Simulation summary

DFT-LDA gives WMoSe2Te2 (P3m1) (at 1 GPa) a mean electron mass of 0.44 electron masses. r2SCAN meta-GGA predicts that Na$_{6}$Cl$_{5}$Br (Cmmm) (-1% biaxial strain in the (010) plane) has a mean electron mass of 0.40 electron masses. DFT (PBE) gives an isolated sheet of HfZrS$_{4}$ (remark: doubtful) a mean electron mass of 0.40 electron masses. PBE+D3 predicts that BiInGa$_{2}$O$_{6}$ (R$\bar{3}$) (R-3 order with 100% unlike pairs) has a mean electron mass of 0.75 electron masses.